Calculated properties

[r²SCAN] orthorhombic BiZr in Cmcm, No. 63, r²SCAN geometry, a < b < c setting: average carrier speed at the Fermi level = 2.79 ×10⁵ m/s
[r²SCAN] amorphous In-Ga-Zn oxide (In:Ga:Zn = 2:1:3), Zn atom (neighbours O at 1.87, 1.88 and 1.96 Å; nearest metal Ga at 2.96 Å; 2.08 Å from the defect) at an O vacancy (charge +1; the missing O was bonded to 2 In and 2 Zn; nearest metals In at 1.9 Å, Zn at 2.1 Å, In at 2.4 Å, Zn at 2.5 Å and Zn at 3.5 Å) (remark: a learned potential made the glass; this form is never the stable one in HSE06): s-projected atomic spin population (PAW sphere) = 0.006 electrons, p-projected spin density integrated over the atomic PAW sphere = 0.017 electrons, nd↑ − nd↓ in the atom's PAW sphere = 0.019 electrons
[HSE06 on r2SCAN geometries] a-InZnO (In:Zn = 1:3), Zn atom (bonded to 4 O; 2.16 Å from the defect) at interstitial H (charge -1; as a hydroxyl; nearest metals Zn at 2.2 Å, Zn at 2.3 Å, In at 2.5 Å, In at 2.6 Å and In at 2.6 Å) (remark: such values missed their lab check; a learned potential made the glass; it may ionize in a larger cell; metals trap two of the electrons, and in HSE06 such forms are almost never as stable as charge +1; includes a lasting rearrangement of the glass): ⁶⁷Zn C_Q = 18.1 MHz
[HSE06 on r2SCAN geometries] amorphous In-Ga-Zn-O (In:Ga:Zn = 4:2:3), O atom (bonded to 4 Zn; 3.75 Å from the defect) at an O vacancy holding one H (charge +1; as H on metal; the missing O was bonded to 1 In, 1 Ga and 1 Zn; nearest metals Ga at 2.0 Å, Zn at 2.0 Å, In at 2.2 Å, In at 3.2 Å and In at 3.3 Å) (remark: such values missed their lab check; a learned potential made the glass; includes a lasting rearrangement of the glass): ¹⁷O quadrupole coupling constant (C_Q) = 1.68 MHz